r²SCAN predicts that the (131) V5B6 surface in Cmmm has a work function of 4.7 eV.
r²SCAN gives the (110) CaGdPt4 surface in F-43m a work function of 3.9 eV.
r²SCAN gives the (110) surface of AlTi2O5 in Cmcm a work function of 3.6 eV.
r2SCAN+rVV10 predicts that the (001) surface of K2Pt2Sn in Immm has a work function of 1.5 eV.
r2SCAN+rVV10 gives the (100) Al5Se8 surface in F-43m a work function of 5.9 eV.
r²SCAN gives the (110) Sc2OsRh surface in Fm-3m a work function of 4.1 eV.
r²SCAN predicts that the (0001) Hf3Ru4In surface in R-3m has a work function of 4.3 eV.
r²SCAN predicts that the (101) CoOs surface in Pmma has a work function of 4.7 eV.